Compound; Space group; Case; Method; μe in the photodiode [cm² V⁻¹ s⁻¹]; μp in the photodiode [cm² V⁻¹ s⁻¹]
Cs₂Rb₂PdTe₂Cl₂; Cmmm; wavelength: 450, thickness: 1000, diameter: 30, bias: 2, gap: HSE06, bands: semilocal; AMSET (on r²SCAN's bands); 9.8; 6.2